Simulation summary

Sc2AlF9 (space group #164), biaxial ε∥ = -2.4%, (0001) plane by DFT (PBEsol) -> static k value 6.9
Ba6ZrTe3Se5 (space group #42) by r2SCAN meta-GGA -> static k value 13.6